Computed values

Within r2SCAN, Ca2BiF2 in I4/mmm is found to have an interband ε2 at 0.5 eV of 0.84, an interband ε2 at 0.75 eV of 0.22, an interband ε2 at 1 eV of 0.09, an interband ε2 at 1.25 eV of 0.04, an interband ε2 at 1.5 eV of 0.02 and an interband ε2 at 2 eV of 0.01.
orthorhombic VRh2Ir in Cmcm, orthorhombic was studied in r2SCAN, where its interband ε2 at 3 eV equals 30 and its interband ε2 at 5 eV equals 8.3.